DFT results

- AlF6Na3 (P21/c), element: Na, temperature: 600, vacancies: 2: PET-MAD, by classical dynamics activation energy of Na's diffusion with 2% of its sites empty, in dynamics under a universal potential 0.56 eV